Computed values

formula & symmetry & system & functional & remark & result \\
\hline
ordered Ga$_{0.5}$Al$_{0.5}$P & P-4m2, #115 & +2% equibiaxial strain in (001) & PET-OMAD-S (machine-learned potential) & - & energy difference ΔE with respect to the unstrained lattice 5.850 meV per atom; average in-plane stress (σ$_{xx}$ + σ$_{yy}$)/2 (tensile > 0) 2.275 GPa \\
LaO$_{12}$Sb$_{5}$ & R-3m, #166 & -1.2% equibiaxial strain in (0001) & revPBE & - & energy difference ΔE with respect to the unstrained lattice 2.771 meV per atom; average in-plane stress (σ$_{xx}$ + σ$_{yy}$)/2 (tensile > 0) -2.456 GPa \\
VNbO4 & Pc & +1.6% biaxial strain in the (001) plane & CHGNet 0.3.0 (machine-learned potential) & - & energy difference ΔE with respect to the unstrained lattice 2.979 meV per atom; average in-plane stress (σ$_{xx}$ + σ$_{yy}$)/2 (tensile > 0) 1.926 GPa \\
quartz (O$_{2}$Si) & P3$_{2}$21, #154 & uniaxial strain ε = +2.4% along [0001] & non-SCC DFTB (tight binding) & - & energy difference ΔE with respect to the unstrained lattice 1.523 meV per atom; longitudinal stress in uniaxial tension (+) or compression (−) 1.624 GPa \\
tetragonal perovskite BaO$_{3}$Ti & - & -2.4% equibiaxial strain in (001) & DFT-PBE & - & energy difference ΔE with respect to the unstrained lattice 9.895 meV per atom; average in-plane stress (σ$_{xx}$ + σ$_{yy}$)/2 (tensile > 0) -4.452 GPa \\
ScInN2 & C2/m & -0.75% biaxial strain in the (001) plane & PET-MAD-S 1.6 (machine-learned potential) & - & energy difference ΔE with respect to the unstrained lattice 1.590 meV per atom; average in-plane stress (σ$_{xx}$ + σ$_{yy}$)/2 (tensile > 0) -2.902 GPa \\
NiSiV & F-43m, #216 & [001]–[110] shear strain: +3.38% & SevenNet-l3i5 (machine-learned potential) & - & energy difference ΔE with respect to the unstrained lattice 2.913 meV per atom; tangential stress 2.029 GPa \\
zinc-blende InAs & F-43m & +4.5% shear strain between [001] and [110] & GFN1-xTB (tight binding) & - & energy difference ΔE with respect to the unstrained lattice 3.307 meV per atom; tangential stress 0.852 GPa \\
BaSb$_{2}$ & P2$_{1}$/m, #11 & uniaxial strain ε = -2.4% along [001] & DFT-PBEsol & - & energy difference ΔE with respect to the unstrained lattice 1.463 meV per atom; longitudinal stress in uniaxial tension (+) or compression (−) -0.582 GPa \\
beta-Ge$_{3}$N$_{4}$ & P6$_{3}$/m, #176 & +1% biaxial strain parallel to (0001), zero out-of-plane strain & SevenNet-0 (machine-learned potential) & - & energy difference ΔE with respect to the unstrained lattice 2.932 meV per atom; average in-plane stress (σ$_{xx}$ + σ$_{yy}$)/2 (tensile > 0) 3.621 GPa \\
MoS$_{4}$Se$_{4}$W$_{3}$ & Cm, #8 & [001]–[010] shear strain: +4.5% & PBE+D3(BJ) & - & energy difference ΔE with respect to the unstrained lattice 10.29 meV per atom; tangential stress 3.927 GPa \\
CrMo$_{6}$N$_{8}$W & Pm, #6 & -2% equibiaxial strain in (001) & PET-OMat-S (machine-learned potential) & - & energy difference ΔE with respect to the unstrained lattice 17.62 meV per atom; average in-plane stress (σ$_{xx}$ + σ$_{yy}$)/2 (tensile > 0) -14.86 GPa \\
CCdSeZr & P3m1, #156 & [0001] axis strained by +2%, remaining dimensions unchanged & DFT (r2SCAN) & - & energy difference ΔE with respect to the unstrained lattice 1.756 meV per atom; longitudinal stress in uniaxial tension (+) or compression (−) 1.145 GPa \\
AlGa$_{2}$InO$_{6}$ & R3, #146 & uniaxial strain ε = -0.5% along [1-100] & SevenNet-0 (machine-learned potential) & - & energy difference ΔE with respect to the unstrained lattice 0.180 meV per atom; longitudinal stress in uniaxial tension (+) or compression (−) -1.108 GPa \\
Mo$_{2}$N$_{3}$Nb & P-6m2, #187 & +1% biaxial strain parallel to (10-10), zero out-of-plane strain & PET-OMat-S (machine-learned potential) & - & energy difference ΔE with respect to the unstrained lattice 5.343 meV per atom; average in-plane stress (σ$_{xx}$ + σ$_{yy}$)/2 (tensile > 0) 7.962 GPa \\
Cu$_{3}$SeTaTe$_{3}$ & R3m, #160 & +1.2% equibiaxial strain in (10-10) & PET-OMat-S+D3(BJ) (machine-learned potential) & - & energy difference ΔE with respect to the unstrained lattice 1.589 meV per atom; average in-plane stress (σ$_{xx}$ + σ$_{yy}$)/2 (tensile > 0) 0.840 GPa \\
Co$_{3}$FePt$_{4}$ & P-4m2, #115 & -0.75% equibiaxial strain in (001) & EAM (force field) & - & energy difference ΔE with respect to the unstrained lattice 0.724 meV per atom; average in-plane stress (σ$_{xx}$ + σ$_{yy}$)/2 (tensile > 0) -1.220 GPa \\
BN & Fmm2 & -2.4% uniaxial strain along [100] & hybrid DFT (HSE06) & doubtful: it includes the strain energy of another functional's geometry & energy difference ΔE with respect to the unstrained lattice 7.272 meV per atom \\
WMo2S6 & - & sheet, +0.8% biaxial strain in its plane & rev-vdW-DF2 & - & energy difference ΔE with respect to the unstrained lattice 2.048 meV per atom; mean in-plane stress (σ$_{xx}$ + σ$_{yy}$)/2 (negative in compression) 1.388 N/m \\
Hf$_{2}$O$_{8}$TiZr & P-4m2, #115 & +0.8% equibiaxial strain in (001) & DFT (LDA) & - & energy difference ΔE with respect to the unstrained lattice 1.450 meV per atom; average in-plane stress (σ$_{xx}$ + σ$_{yy}$)/2 (tensile > 0) 2.373 GPa \\
AsBiO$_{4}$Y$_{4}$ & C2/m, #12 & uniaxial strain ε = -4.5% along [010] & MACE-MPA-0 (machine-learned potential) & - & energy difference ΔE with respect to the unstrained lattice 10.78 meV per atom; longitudinal stress in uniaxial tension (+) or compression (−) -3.931 GPa \\
Mg$_{5}$O$_{6}$Zn & C2/m, #12 & +1.5% equibiaxial strain in (010) & DFT-PBE & - & energy difference ΔE with respect to the unstrained lattice 4.391 meV per atom; average in-plane stress (σ$_{xx}$ + σ$_{yy}$)/2 (tensile > 0) 5.028 GPa \\
MoTe$_{2}$ & - & nanosheet, uniaxial strain ε$_{yy}$ = -0.75%, y in-plane and ⊥ shortest lattice vector & DFT (LDA) & - & energy difference ΔE with respect to the unstrained lattice 0.309 meV per atom; uniaxial stress as force per unit width (positive for tension) -0.677 N/m \\
Al$_{3}$As$_{5}$Ga$_{3}$N & Pm, #6 & uniaxial strain ε = +2.4% along [001] & GFN1-xTB (tight binding) & - & energy difference ΔE with respect to the unstrained lattice 3.187 meV per atom; longitudinal stress in uniaxial tension (+) or compression (−) 2.028 GPa \\
anatase O$_{2}$Ti & - & uniaxial strain ε = -2.4% along [001] & rev-vdW-DF2 & - & energy difference ΔE with respect to the unstrained lattice 2.543 meV per atom; longitudinal stress in uniaxial tension (+) or compression (−) -2.985 GPa \\
Co$_{6}$Ge$_{6}$Ti & P6/mmm, #191 & -1.2% equibiaxial strain in (11-20) & CHGNet 0.3.0 (machine-learned potential) & - & energy difference ΔE with respect to the unstrained lattice 1.788 meV per atom; average in-plane stress (σ$_{xx}$ + σ$_{yy}$)/2 (tensile > 0) -1.977 GPa \\
ordered InP$_{0.875}$As$_{0.125}$ & R3, #146 & [0001] axis strained by -3.6%, remaining dimensions unchanged & GFN1-xTB (tight binding) & - & energy difference ΔE with respect to the unstrained lattice 11.66 meV per atom; longitudinal stress in uniaxial tension (+) or compression (−) -4.355 GPa \\
cubic HfO$_{3}$Sr & - & [110] axis strained by +1.6%, remaining dimensions unchanged & DFT-PBE & - & energy difference ΔE with respect to the unstrained lattice 2.967 meV per atom; longitudinal stress in uniaxial tension (+) or compression (−) 4.452 GPa \\
HfO$_{6}$Sr$_{2}$Ti & P4/mmm, #123 & -1.5% equibiaxial strain in (001) & DFT-PBE & - & energy difference ΔE with respect to the unstrained lattice 7.516 meV per atom; average in-plane stress (σ$_{xx}$ + σ$_{yy}$)/2 (tensile > 0) -6.016 GPa \\
GaLaO$_{3}$ & Imma, #74 & -1.6% equibiaxial strain in (010) & DFT-PBEsol & - & energy difference ΔE with respect to the unstrained lattice 6.458 meV per atom; average in-plane stress (σ$_{xx}$ + σ$_{yy}$)/2 (tensile > 0) -5.288 GPa \\
SnCuO2 & - & sheet, +3% uniaxial strain in its plane, at right angles to a shortest lattice vector & DFT-PBE & - & energy difference ΔE with respect to the unstrained lattice 3.195 meV per atom; uniaxial stress as force per unit width (positive for tension) 1.207 N/m \\
As$_{2}$Ga$_{3}$P & P3m1, #156 & -1.5% equibiaxial strain in (0001) & GFN1-xTB (tight binding) & - & energy difference ΔE with respect to the unstrained lattice 4.464 meV per atom; average in-plane stress (σ$_{xx}$ + σ$_{yy}$)/2 (tensile > 0) -2.089 GPa \\